Calculated properties

Within PET-MAD-S 1.6 (machine-learned potential), Ta2MoN3 in P-6m2 is found to have a shear modulus (Hill average) of 166.1 GPa, a Young's modulus (Hill average) of 413.4 GPa, an elastic constant C11 of 518.4 GPa, an elastic constant C12 of 166.7 GPa, an elastic constant C13 of 110.9 GPa and an elastic constant C33 of 610.5 GPa.
AlB2N3 in I-4m2 was studied in PW91, where its shear modulus (Hill average) equals 222.3 GPa, its Young's modulus (Hill average) equals 531.9 GPa, its elastic constant C11 equals 651.7 GPa, its elastic constant C12 equals 40.11 GPa and its elastic constant C13 equals 163.1 GPa.
ordered Sc0.5Al0.5N in R3m was studied in PET-OMAD-S (machine-learned potential), where its shear modulus (Hill average) equals 63.72 GPa, its Young's modulus (Hill average) equals 169.1 GPa, its elastic constant C11 equals 271.6 GPa, its elastic constant C12 equals 107.7 GPa, its elastic constant C13 equals 97.01 GPa and its elastic constant C33 equals 324.3 GPa.
Ga2AlN3 in I-4m2 was studied in PBEsol, where its shear modulus (Hill average) equals 110.1 GPa, its Young's modulus (Hill average) equals 277.5 GPa, its elastic constant C11 equals 376.9 GPa, its elastic constant C12 equals 53.59 GPa and its elastic constant C13 equals 151.3 GPa.